compound & case & method & remark & result \\
\hline
bare Cu(111) & reaction C5H4N* + H2O → pyridine + OH* at a full inhibitor layer of pyridine (bound by pyridine → C5H4N* + ½ H2; 4.7 per nm²), 1.48 nm² cell, gas at 10 Pa & transition-state theory on rev-vdW-DF2//r²SCAN+rVV10 & r2SCAN+rVV10 missed its lab check on layers' densities and losses; a higher saddle may lie on the way & Arrhenius activation energy of the reaction from the adsorbed state (250 °C) 0.90 eV; log10 of the rate constant of the reaction from the adsorbed state in s⁻¹ (250 °C) 2.6; log10 of the reverse rate constant in s⁻¹ (250 °C) 2.7; log10 of the reaction probability per collision (250 °C) -10.8 \\
gaseous SiBr3I⁻ & doublet, anion of: tribromoiodosilane & ωB97X-D3(BJ) & - & largest Br-Si-I angle 148 degrees \\
gaseous MoOCl4⁺ & doublet, cation of: tetrachlorooxomolybdenum & ωB97X-D3(BJ) & - & lowest Hirshfeld spin population on one Cl atom 0.00; highest Hirshfeld spin population on one Cl atom 0.50 \\
reaction Ru(acac)2(CO)2* + O* → Ru(CH3C(O)CHC(CH2)O)(acac)(CO)2* + OH* on Ru(10-15) & acac: acetylacetonate & r²SCAN+rVV10//rev-vdW-DF2 & this method puts whole depositions too far uphill & reaction energy (each species adsorbed separately) -1.92 eV \\
zinc-blende GeSi & Ru-for-Si substitution, ordered host, 1×10²⁰ defects per cm³ in charge state 0 & HSE06 (partly with r²SCAN force constants) + T-matrix and Boltzmann transport & the same calculation in r2SCAN missed its lab check; from a small supercell, whose images affect the defect strongly; the real, disordered material conducts heat much less well & reduction of the lattice thermal conductivity at 300 K 58 %; added thermal resistivity at 300 K 10 m K/kW \\
a free-standing (112) film of 6 cation layers cut from anatase (I41/amd) TiO2 & bare & LDA on r²SCAN+rVV10 geometries & not checked against measurements & surface energy (mean of both faces) 1.09 J/m2; magnitude of the difference between its faces' vacuum levels 0.01 eV \\
the reaction H2* + Cl* → HCl* + H* on Ni/Si-terminated NiSi(111) & - & optB88-vdW//rev-vdW-DF2 & the same calculation in rev-vdW-DF2 missed its lab check & activation barrier from the separately adsorbed reactants 1.28 eV \\
Si(100)-2×1 with the dangling bond of every dimer atom saturated by one Cl & etch step (*Si)2(*SiCl)SnCl + HCl(g) → (*Si)2SnCl2 + *SiHCl (HCl breaking the Sn-Si dimer bond; Sn in place of the reacting Si atom), in-plane cell area of 1.18 nm² & rev-vdW-DF2//r²SCAN+rVV10 & r2SCAN+rVV10 missed its lab check on barriers & activation barrier (from the adsorbed state) 1.50 eV; transition-state energy (relative to the separated reactants) 1.30 eV; reverse barrier 1.17 eV \\